Within r2SCAN, B-containing Si(001) at +4% strain in equilibrium with a reservoir of Sb at Δμ = −0.45 eV is found to have a surface-clearing potential of -1.15 eV, an absolute chemical potential offset from the nearest phase boundary of 0.62 eV and an energy of segregation of -0.0337 eV.